Calculated properties

Within rev-vdW-DF2, the elementary step Ru(CH₂CHCHCH₂)(CO)₃* → Ru(CH₂CHCHCH₂)(CO)₂* + CO* over Ru(0001) in the presence of 7.5 preadsorbed NH species per nm² (A = 1.59 nm²) (remark: this method missed its lab check on clean surfaces' barriers; a ligand is bound by another atom than usual; the layer has a lower arrangement that the search missed) is found to have a barrier height from the adsorbed reactant to the transition state of 0.17 eV.
CH₃CH₂OH* → CH₃CH₂O* + H* on acac-precovered Ir(111) (3.1 acac/nm²) (1.61 nm² cell, acac: acetylacetonate) was studied in rev-vdW-DF2 (remark: this method missed its lab check on clean surfaces' barriers; the layer has a lower arrangement that the search missed; the layer rearranges into a lower form than its reference; the search may have missed a lower arrangement of the layer), where its barrier height from the adsorbed reactant to the transition state equals 0.72 eV.
CFO(a) → CF(a) + O(a) on the Rh(100) facet was studied in RPBE//rev-vdW-DF2, where its barrier height from the adsorbed reactant to the transition state equals 1.09 eV.
Within rev-vdW-DF2, the decomposition of surface-bound HCOOH to surface-bound CHOH and O on Mo(110) with 3.6 coadsorbed PF₃ per nm² (A = 1.12 nm²) (remark: this method missed its lab check on clean surfaces' barriers) is found to have a barrier height from the adsorbed reactant to the transition state of 0.37 eV, an E_a of the reverse step, with the products adsorbed apart as the reference of 1.56 eV and a ΔE_a,app (covered − clean), with gas-phase reference states of -0.16 eV.